First-principles data

Within r2SCAN, Ti at the (11-21)[1-100] symmetric tilt grain boundary in hcp Ru (one solute atom per 0.84 nm²) (remark: not checked against measurements; the host has moments that may be an artifact) is found to have a solute energy at the most stable free-surface site on either side of the fracture, relative to substitutional solution in bulk Ru (negative = segregates) of -0.85 eV.